DFT results

HSE06 hybrid DFT predicts that MnAu14Sn (space group P4/mmm) has a net magnetic moment of 0.29 μB per atom. WC predicts that VCu3 (space group P63/mmc) has a net magnetic moment of 0.00 μB per atom. DFT (PBEsol) predicts that Fe7Sn (space group I4/mmm) has a net magnetic moment of 1.97 μB per atom. DFT-LDA gives CuMnO2 (space group P-1) (+2% biaxial strain in the (001) plane, other dimensions held) a net magnetic moment of 0.00 μB per atom.